At the GGA-PBEsol level, FeNb6Sb2 (No. 189) shows a bulk elastic modulus of 182 GPa.
At the GGA-PBEsol level, Heusler FeCo2Si shows a bulk elastic modulus of 230 GPa.
At the r²SCAN level, InSc2O (No. 166) shows a bulk elastic modulus of 107 GPa.
According to MACE-MPA-0 (machine-learned potential), Pt4Co2Ni5 (No. 8) has a bulk elastic modulus of 218 GPa.
According to GGA-PBEsol, Ti3YN4 (No. 194) (using the YHf3N4 cell parameters) has a bulk elastic modulus of 125 GPa.
At the MACE-MPA-0 (machine-learned potential) level, GaAu3Eu (No. 107) (remark: doubtful: it relaxed to a cell whose proportions differ from the given one's by over 8%) shows a bulk elastic modulus of 67 GPa.
According to PET-OMat-S (machine-learned potential), Pd2PtNiSi4 (Amm2) has a bulk elastic modulus of 157 GPa.
At the r²SCAN level, K2SiAs2 (Ibam) shows a bulk elastic modulus of 24 GPa.
At the PBEsol+D3(BJ) level, HgBe3S4 (No. 215) shows a bulk elastic modulus of 91 GPa.
At the GGA-PBEsol level, In6As5Sb (No. 156) shows a bulk elastic modulus of 53 GPa.
At the MACE-MPA-0 (machine-learned potential) level, Na2Pt3O4 (Immm) shows a bulk elastic modulus of 102 GPa.
According to GGA-PBEsol, WRe4Al (F-43m) has a bulk elastic modulus of 295 GPa.
According to MACE-MPA-0 (machine-learned potential), La4GePTe2 (No. 74) (Imma ordered phase, 62% dissimilar pairs) has a bulk elastic modulus of 57 GPa.
According to GGA-PBEsol, ZnHgSeTe (No. 160) has a bulk elastic modulus of 51 GPa.
According to PET-OMat-S (machine-learned potential), VZrHfSe6 (No. 156) has a bulk elastic modulus of 21 GPa.
At the r²SCAN level, Nb6WSi (Pm-3) shows a bulk elastic modulus of 197 GPa.